Calculated properties

Within r2SCAN+rVV10, ZrNbFe2Ru2Sn2 (P-4m2) is found to have a cell volume per atom of 16 Å³/atom.
WO2I2 (I4/m) was studied in r2SCAN+D4, where its cell volume per atom equals 30 Å³/atom.